r2SCAN meta-GGA gives an O atom (bonded to 1 In, 1 Ga and 1 Zn; 3.97 Å from the defect) at interstitial H (charge -1; as a hydroxyl; nearest metals Ga at 2.3 Å, Zn at 2.6 Å, Ga at 2.7 Å, Ga at 3.0 Å and In at 3.6 Å) in amorphous InGaZnO4 of low density (5.24 g/cm³) (remark: such values missed their lab check; a learned potential made the glass; metals trap two of the electrons, and in HSE06 such forms are almost never as stable as charge +1) a ¹⁷O quadrupolar coupling constant C_Q of 5.21 MHz and a η (EFG) of 0.38.